Q: What does r2SCAN+rVV10 give for the Ir(111)–BeAl$_{2}$O$_{4}$(100) interface (remark: this method failed a lab check: a work of adhesion's change between two substrates)?
A: The ideal work of separation (W$_{sep}$) is 1.50 J/m², the adhesion energy W$_{ad}$ (capped at twice the metal's surface energy) is 1.50 J/m² and the wetting angle is 119 degrees.

Q: What does r2SCAN+rVV10 give for I4/mmm Sr$_{2}$TiO$_{4}$(001) on a Pnma Sb$_{2}$Se$_{3}$(100) substrate?
A: The separation work is 0.330 J/m², the shortest interatomic distance across the interface is 3.01 angstrom and the potential step due to the interface dipole is -0.652 eV.